alpha-dibismuth trimolybdenum dodecaoxide, interstitial Na atom by the study of a defect (r²SCAN, against HSE06's band edges, with one trapped carrier's self-interaction removed) -> ΔE_f of the defect at midgap under optimal growth conditions for its formation -0.27 eV, interstitial formation energy at mid-gap (elemental reference) -3.65 eV
LaPd intermetallic (Cmcm, no. 63), (1 1 1) surface plane by r²SCAN -> surface energy σ 0.87 J/m2
LiN2 (P63/mmc) by r²SCAN+rVV10 -> volume 9.5 Å^3/atom
Ra2CuScO4 (P4/mmm), (110) surface by r²SCAN -> surface energy σ 0.90 J/m2
Nb2N (Pnma), no spin by r²SCAN -> theoretical density 8.18 g cm⁻³, cohesive energy of the solid 6.86 eV/atom, DOS at E_F 0.475 per eV per atom; vs measured: Nb2N (phase not stated): density = 8.31 g/cm³ (X-ray)
Mg2TiO4 (P4122) by r²SCAN -> formation enthalpy -3.18 eV/atom; vs measured: Mg2TiO4 (Fd-3m): formation enthalpy = -2164 kJ/mol (298 K)
magnesium hafnate (R3c, no. 161), (11-20) surface plane by r²SCAN+rVV10 (remark: about 0.4 eV less on a face of like energy) -> EA (semi-local DFT) 1.82 eV, E_vac − E_VBM (semilocal DFT) 7.70 eV
Hf2ZrNi4Si4 (Immm), interstitial P by r²SCAN (remark: with the framework broken) -> single-atom phosphorus binding energy in the host -1.98 eV